| formula | space group | theory | calculated optical absorption edge minus bandgap [eV] | optical birefringence at 589 nm | real part of the complex refractive index at 589 nm |
|---|---|---|---|---|---|
| Ba2ZrO3(TeO3) | Cm | an independent-particle absorption spectrum (r2SCAN, shifted to HSE06's gap) | 0.30 | 0.093 | 2.21 |